{"compound": "O vacancy close to the o-HfO₂(100)/a-SiO₂ heterointerface", "system": "0.3 Å beyond interface 1, inside orthorhombic HfO₂", "method": "HISS", "remark": "one site in one model; includes a wider rearrangement of the stack; the same calculation in HSE06 missed its lab check", "Et − EV (+2/0, o-HfO₂) [eV]": 4.48}
{"compound": "threefold-coordinated Si atom bonded to two Si and one O, close to the HfSiO₄/Si(001) interface", "system": "0.6 Å into the Si from interface 2, the lower (001) face of Si against HfSiO4, total charge 0, reaction: Si-Cl + H2O → Si-OH + HCl", "method": "HSE06 + transition-state theory with a kT/h prefactor", "remark": "one path at one site in one model; the molecule starts bonded to another atom; more than one step, with one saddle converged; not checked against measurements", "base-10 logarithm of the zero-point-corrected forward rate in s⁻¹ at 125 °C": -5.7, "base-10 logarithm of the zero-point-corrected forward rate in s⁻¹ at 400 °C": 2.1}
{"compound": "monoclinic HfO₂", "space_group": "P2₁/c", "system": "substitutional Ti impurity at the Hf site paired with N at an interstitial site, spin magnetic moments of 1 and 0 μB in charge states -2 and -3, respectively, metastable in charge state -2", "method": "HISS", "remark": "one charge is never the lowest (negative U); the same atoms are lower as another defect; this method missed its lab check", "triple acceptor level (-2/-3) above Ev [eV]": 3.49, "triple acceptor level (-2/-3) below Ec [eV]": 3.09}
{"compound": "Si", "system": "Zn substitutional paired with Co at an interstitial site, charge state 0, total spin 1/2, point group approx. Cs", "method": "PBEsol on HSE06 geometries", "remark": "the ground state is unsure; may be spin-contaminated", "N↑ − N↓ summed over all Co atoms [electrons]": 0.93, "N↑ − N↓ summed over all Si atoms [electrons]": 0.02, "N↑ − N↓ summed over all Zn atoms [electrons]": 0.05}
{"compound": "Zn at the coincidence interface of Mo(110) with N-terminated TiN(111)", "system": "one solute atom per 0.98 nm², matched at 14:13 surface cells, rotated by 0.8°, TiN strained by 0.2% and -2.7%", "method": "r²SCAN", "remark": "this method missed its lab check; an idealized interface, with no sites tried inside the TiN; the fracture surfaces are metastable", "Rice-Wang change in work of separation per solute atom, solute on the Mo fracture surface (negative if embrittling) [eV]": -1.28, "segregation-induced change in ideal work of fracture per unit area, solute ending up on the Mo fracture surface [J m-2]": -0.21}
{"compound": "In-Zn-O in the amorphous phase (In:Zn at. ratio 1:2)", "system": "O atom (neighbours Zn at 1.89 Å (which has 3 O), Zn at 2.07 Å (4 O), In at 2.29 Å (6 O), In at 2.32 Å (5 O); 2.3 Å from the defect) at an O vacancy (charge 0; the missing O was bonded to 5 Zn; nearest metals Zn at 1.7 Å, Zn at 1.8 Å, Zn at 2.0 Å, Zn at 2.1 Å and Zn at 2.5 Å)", "method": "r²SCAN with half a core hole", "remark": "such values missed their lab check; a learned potential made the glass; it may ionize in a larger cell", "shift in the O K-edge absorption threshold with respect to the same atom without the defect [eV]": -0.19, "shift in the center of gravity of the O K-edge absorption relative to the same atom without the defect [eV]": -0.14}
{"compound": "(111) face of germanium with one chlorine atom bonded to each outermost atom", "system": "recoil ejection of GeCl from the surface, 5.81 eV center-of-mass recoil of GeCl along the outward normal, with its Ge atom 2.16 Å below the highest atom and 3 Ge-Ge bonds to the substrate, cell area 1.25 nm², T = 0 K, one trajectory", "method": "r²SCAN molecular dynamics", "outward normal displacement Δz of GeCl at 181.24 fs [Å]": 3.55, "outward normal displacement Δz of GeCl at 221.42 fs [Å]": 4.05, "outward normal displacement Δz of GeCl at 261.61 fs [Å]": 4.50}
{"compound": "Si(111)–SiO₂ interface", "system": "Si atom (bonded to 4 Si at 2.38 to 2.48 Å; 1.4 Å from the defect's centre; 0.4 Å into the Si from the interface) at an O vacancy (charge 0; 1.0 Å into the amorphous SiO2 from the interface) in a stack", "method": "HSE", "remark": "one small model of the interface", "IAO partial charge on Si in the ground state [e]": -0.08}
{"compound": "unsupported w-AlN(101̄0) film (P6_3mc, 6 cation layers)", "system": "3×2 cell, bare, 1 Y_Al per 92 Å² cell, dopants in the middle layers", "method": "r²SCAN+rVV10", "remark": "not checked against measurements", "solution energy (taking up rock-salt YN and giving off wurtzite AlN) [eV per Y]": 2.171, "magnitude of the doping-induced change in the vacuum-level step [eV]": 0.08}
{"compound": "(101)-oriented α-cristobalite SiO₂ with 2.4 O–TMS and 2.4 OH surface groups per 100 Å²", "system": "band of the Si-O stretch of OH bonded to Si (one mode per cell) at the reacting site after the step O-H* + HfCl4 → O-HfCl3* + HCl, 1.6 nm² supercell", "method": "GGA-PBEsol", "remark": "such values missed their lab check in r2SCAN+rVV10; one of several forms of this termination; the product may have lower forms", "vibrational frequency in the harmonic approximation [cm^-1]": 945}
{"compound": "HfSi₂", "space_group": "Cmcm", "system": "freestanding 1.18 nm (110) film, 20-layer slab, Si-terminated on both sides, outermost Si–Si interlayer spacing 0.38 Å before relaxation", "method": "RPBE on rescaled r²SCAN geometries", "density of states at the Fermi level [states/(eV atom)]": 0.302}
{"compound": "CH₂NC adsorbate on Al/Cu-terminated η2-CuAl(001) slab (axes b < c < a)", "method": "RPBE//rev-vdW-DF2", "remark": "the same calculation in rev-vdW-DF2 missed its lab check", "E_form (ref. CH₄(g), NH₃(g), H₂(g)) [eV]": 4.14}
{"compound": "reactant complex of the gas-phase abstraction Ru(chd)(CO)3 + F → Ru(cyclo[CH2CHCHCHCHCH])(CO)3 + HF", "system": "doublet; chd: 1,3-cyclohexadiene", "method": "r²SCAN-D4//ωB97X-D3(BJ)", "remark": "not checked against measurements", "H_rel (298 K, separated reactants as zero) [kJ/mol]": -244.1}
{"compound": "Ge–Ge bond breaking in Ge(OH)₃–GeH₃ by neutral HF accompanied by H₃O⁺ in aqueous medium, a molecular model of germanium", "system": "associative alternative to the most favorable pathway found, 1 M etchant as a preformed complex, 3 added explicit waters", "method": "ωB97M-V/SMD//B3LYP-D4", "remark": "this method missed its lab check; ωB97M-V's barriers for Ge and SiGe are far above those from measured etch rates", "Gibbs free energy of activation ΔG‡ at 25 °C for the greatest climb from the reactants or any previously reached minimum [kJ/mol]": 179.4}
{"compound": "HfO₂ on InGaZn₄O₇ (both amorphous)", "system": "O atom (bonded to 1 Ga at 1.88 Å and 3 Zn at 2.02 to 2.17 Å; 5.0 Å from the defect's centre; 5.8 Å into the amorphous InGaZn4O7 from the other interface) at an O vacancy (charge 0; 5.5 Å into the amorphous InGaZn4O7 from the interface) in a stack", "method": "HSE06 ΔSCF", "remark": "atoms' shifts narrowly missed their lab check; one small model of the interface", "O 1s core-electron binding energy shift (ΔCEBE), zeroed at the interior average of the amorphous InGaZn₄O₇ film without the defect [eV]": 0.14}
{"compound": "Ni₃Al", "space_group": "Pm3̄m", "system": "L12-ordered, fully relaxed [100] tensile test", "method": "GGA-PBEsol", "separation of the neighboring nickel atoms pulled apart most under tensile loading to 0% strain [Å]": 2.490, "separation of the neighboring nickel atoms pulled apart most under tensile loading to 1% strain [Å]": 2.498, "separation of the neighboring nickel atoms pulled apart most under tensile loading to 2.5% strain [Å]": 2.510, "separation of the neighboring nickel atoms pulled apart most under tensile loading to 5% strain [Å]": 2.533, "separation of the neighboring nickel atoms pulled apart most under tensile loading to 7.5% strain [Å]": 2.557, "separation of the neighboring nickel atoms pulled apart most under tensile loading to 10% strain [Å]": 2.582}
{"compound": "Ga-Zn-O in the amorphous phase (Ga:Zn at. ratio 1:5)", "system": "H atom (neighbours Zn at 1.58 Å (which has 2 O), Ga at 1.85 Å (4 O); nearest O at 2.48 and 2.56 Å) at an O vacancy with one H 2.4 Å away (charge 0; as H on metal; the missing O was bonded to 1 Ga and 3 Zn; the metals nearest to the vacant site are Ga at 1.7 Å, Zn at 2.1 Å, Zn at 2.1 Å, Zn at 2.5 Å and Ga at 3.2 Å)", "method": "LAK on r²SCAN geometries", "remark": "a learned potential made the glass; this form is never the stable one in HSE06", "spin-up minus spin-down s-electron count in the atomic PAW sphere [electrons]": 0.011}
{"compound": "Ta2N", "space_group": "P-3m1", "system": "free-standing 0.62 nm diameter [10-10] nanowire, 12 atoms per repeat, as Ta8N4", "method": "r²SCAN", "remark": "magnetic here, unlike the bulk, perhaps spuriously; another spin state competes", "density of states at the Fermi level [states/(eV atom)]": 0.510}
{"compound": "wurtzite AlN", "space_group": "P63mc", "system": "Ge on Al's site next to Ge on Al's site, charge -1, spin 1/2, about Cs symmetry, nucleus: Al with 4 N at 1.85 to 1.89 Å, 5.0 Å from the atom with the most spin", "method": "DD-PBE0 on HSE06 geometries", "remark": "this charge is never the stable one; the isotropic part lacks core polarization", "a_iso(²⁷Al) [MHz]": 13.4, "²⁷Al dipolar hyperfine coupling b (A∥ = a_iso + 2b) [MHz]": 0.73}
{"compound": "monoclinic ZrO₂", "space_group": "P2₁/c", "system": "substitutional Ge impurity at the Zr site paired with a substitutional Si impurity at the Zr site, charge +1, spin 1/2, about C1 symmetry, nucleus: O with 1 Si at 1.67 Å and 2 Zr at 2.44 to 2.61 Å, 2.14 Å from the atom with the most spin", "method": "DD-PBE0 on HSE06 geometries", "isotropic ¹⁷O hyperfine constant A_iso [MHz]": -68.3, "electron–nuclear dipolar coupling constant T for ¹⁷O (A∥ = A_iso + 2T) [MHz]": -64.2, "CQ(¹⁷O) [MHz]": 6.51, "spin density integrated over the atom's Voronoi cell [electrons]": 0.390}
{"compound": "In-Zn-O in the amorphous phase (In:Zn at. ratio 1:5)", "system": "Zn atom (bonded to 4 O and 1 H; to 4 O without the defect; 1.81 Å from the defect) at interstitial H (charge -1; as H on metal; nearest metals Zn at 1.6 Å, Zn at 1.8 Å, Zn at 2.2 Å, Zn at 3.3 Å and Zn at 3.3 Å)", "method": "LAK on r²SCAN geometries", "remark": "such values missed their lab check; a learned potential made the glass; usually not the lowest form at this charge; includes a lasting rearrangement of the glass", "⁶⁷Zn C_Q [MHz]": 19.5}
{"compound": "layered hexagonal (held flat) GaN with Mg on 25% of the cation sites and W on 8.33% of the cation sites", "system": "stress-free, one quasi-random Ga32Mg12W4N48 cell", "method": "r²SCAN+rVV10", "average Bader charge of Ga [e]": 1.68, "average Bader charge of W [e]": 2.51, "average Bader charge of Mg [e]": 1.71, "average Bader charge of N [e]": -1.76}
{"compound": "Al₇BN₈", "space_group": "Cm", "system": "Co at an interstitial site, ordered structure, atoms exchanged with the bulk elements", "method": "rev-vdW-DF2 with HSE06 band edges", "remark": "a lower state may be missing; not checked against measurements", "E_form (EF at midgap) [eV]": 3.21, "energetically most favorable charge state, Fermi level halfway between VBM and CBM [e]": 0.00}
{"compound": "SiC", "space_group": "F4̄3m", "system": "Al interstitial at the Si-core 90° Shockley partial dislocation, Burgers vector 1/6⟨112⟩, line along ⟨110⟩, glide plane (111), core structure: glide set, with the double-period reconstruction, one defect per 12.3 Å of line", "method": "HSE06 on r²SCAN geometries", "remark": "not checked against measurements", "most stable charge state at the dislocation core with the Fermi level at mid-gap [e]": 3, "lowest-formation-energy charge state in the bulk crystal, EF at midgap [e]": 3, "charge transition level ε(+3/+1) at the dislocation core, relative to the bulk VBM [eV]": 1.22, "charge transition level ε(+1/-1) at the dislocation core, relative to the bulk VBM [eV]": 2.12}
{"compound": "ZnInGaO₄", "space_group": "R3m", "system": "substitutional Mn impurity at the Zn site, ordered configuration, +1 charge state, 4 unpaired spins, carrier scattering excluded, defect density 1e20 cm⁻³", "method": "PBEsol (partly with r²SCAN force constants) + T-matrix and Boltzmann transport", "remark": "the same calculation in r2SCAN missed its lab check on dopants that give free carriers; the defect's scattering is probably a little low; leaves out scattering by the defect's spin or reorientation; the real, disordered material conducts heat much less well", "κL (⊥ c, 300 K) [W/mK]": 22.7, "lattice thermal conductivity along the c axis at 300 K [W/mK]": 15.8}
{"compound": "SrF₂", "space_group": "Fm3̄m", "system": "structure prototype: CaF2", "method": "RPBE", "a-axis lattice constant [Å]": 5.965, "experimental value": "a = 5.8 Å (300 K)"}
{"compound": "the reaction N2H4* → NH2NH* + H* on Ru(10-15) precovered with 1.8 acac per nm²", "system": "1.69 nm² cell, acac: acetylacetonate", "method": "RPBE//rev-vdW-DF2", "remark": "not checked against measurements", "ΔE_rxn (species adsorbed separately) [eV]": -0.01}
{"compound": "one Cs atom on free-standing monolayer h-BN with a 21.8° tilt boundary of pentagons and heptagons, with N-N bonds", "method": "rev-vdW-DF2 on r²SCAN+rVV10 geometries", "remark": "not checked against measurements", "penetration barrier through the sheet from the most stable site [eV]": 9.24}
{"compound": "β-ZrF4(100)", "system": "ligand transfer F* + SiHCl(CH3)2 → H* + SiFCl(CH3)2, which hands H to a top Zr atom (originally bonded to 6 F), 1.54 nm² cell", "method": "r²SCAN+rVV10", "remark": "not checked against measurements", "E_ads of the reactant prior to reaction (more negative = stronger binding) [eV]": -0.70, "reaction energy from the separated reactants to the separated products [eV]": 1.00, "reaction energy before product desorption, relative to the separated reactants [eV]": -0.14, "desorption energy of the gaseous reaction product [eV]": 1.14}
{"compound": "elementary step CoH(PF₃)₄* → CoH(PF₃)₃* + PF₃* on CoSi(100) (Co/Si termination) precovered with 2.6 N(CH₃)₂ per nm²", "system": "1.56 nm² surface supercell", "method": "rev-vdW-DF2", "remark": "this method missed its lab check on clean surfaces' barriers; only an estimate, as no saddle converged; the clean surface's value is doubtful", "difference in gas-referenced transition-state energy between the covered and clean surfaces (covered − clean) [eV]": 0.72}
{"compound": "bixbyite In2O3", "space_group": "Ia-3", "system": "Mg on In's site next to Si on In's site, charge +1, spin 1/2, on the In site with 6 O at a mean 2.18 Å and the In site with 6 O at a mean 2.19 Å, about C1 symmetry, nucleus: In with 6 O at 2.13 to 2.34 Å, 2.13 Å from the atom with the most spin", "method": "r²SCAN on HSE06 geometries", "remark": "a lower, rearranged state exists; the isotropic part lacks core polarization", "indium-115 isotropic HFC constant [MHz]": -125, "¹¹⁵In anisotropic HF coupling A_aniso (A∥ = A_iso + 2A_aniso) [MHz]": -2.93}
{"compound": "isolated Zr adatom at a close-packed step edge of Ta(110)", "method": "GGA-PBEsol", "adatom energy at the step bottom relative to the terrace [eV]": -1.261}